According to r2SCAN, TlIO3 (R3m) has a conduction-band density-of-states effective mass of 0.94 m0, a conduction band effective density of states N_c at room temperature of 2.3e+19 cm⁻³, an energy difference between the first and second conduction bands of 0.00 eV, a hole eff. mass of 1.7 m0, a m_dh* of 1.9 m0 and an effective density of states in the valence band at room temperature of 6.7e+19 cm⁻³.

According to r²SCAN+U shifted to the HSE06 gap, Ni6OF11 (Amm2) has a refractive index along the a axis at 589 nm of 1.68, a RI at 589 nm (along b) of 1.58 and a refractive index n in the crystallographic c direction at λ = 589 nm of 1.72.